First-principles data

Q: What does LAK on r2SCAN geometries give for an O atom (neighbours Ga at 1.85 Å (which has 4 O), Zn at 1.99 Å (4 O), Zn at 2.00 Å (4 O), In at 2.44 Å (5 O); 1.94 Å from the defect) at an O vacancy (charge +2; the missing O was bonded to 1 In and 2 Zn; nearest metals Zn at 2.0 Å, In at 2.2 Å, Zn at 2.4 Å, Ga at 2.7 Å and Ga at 2.7 Å) in amorphous InGaZnO4 (remark: such values missed their lab check; a learned potential made the glass)?
A: The ¹⁷O QCC (C_Q) is -1.36 MHz and the asymmetry parameter η of the electric field gradient tensor is 0.46.